Calculated properties

TlCrOsO6 (space group P312), (11-20) facet, 7.6 Å thick layer
functional: PBEsol+DMFT
max. long-lived d moment (PM state): 1.451 μ_B
highest instantaneous on-site magnetic moment of the d electrons: 2.101 μ_B

Fe2CuAl3 (space group P4/mmm), (110) facet, 6.1 Å thick layer
functional: PBEsol+DMFT
max. long-lived d moment (PM state): 1.208 μ_B
highest instantaneous on-site magnetic moment of the d electrons: 2.006 μ_B
mass enhancement factor: 2.381

NaNiO2 (space group Pmmn), (010) facet, 11.3 Å thick layer
functional: PBEsol+DMFT
max. long-lived d moment (PM state): 1.292 μ_B
highest instantaneous on-site magnetic moment of the d electrons: 1.555 μ_B

ScPd2Ni (space group P4/mmm), neutral Ni-on-Sc antisite, 32-atom cell
functional: PBEsol+DMFT
max. long-lived d moment (PM state): 0.582 μ_B
highest instantaneous on-site magnetic moment of the d electrons: 1.042 μ_B